transition-state theory with Eckart tunneling on PBE0-D3(BJ)//ωB97X-D3(BJ) run on gas-phase ligand-exchange reaction RuHF4 + SiH4 → RuH2F3 + SiH3F (remark: not checked against measurements; needs a change of spin, so may be far slower) finished: log₁₀ of the high-pressure limiting rate coefficient in cm³ molecule⁻¹ s⁻¹ for the quartet channel at 100 °C = -18.8, log₁₀ of the high-pressure limiting rate coefficient in cm³ molecule⁻¹ s⁻¹ for the quartet channel at 200 °C = -17.5, log₁₀ of the high-pressure limiting rate coefficient in cm³ molecule⁻¹ s⁻¹ for the quartet channel at 300 °C = -16.7, log₁₀ of the high-pressure limiting rate coefficient in cm³ molecule⁻¹ s⁻¹ for the quartet channel at 400 °C = -16.1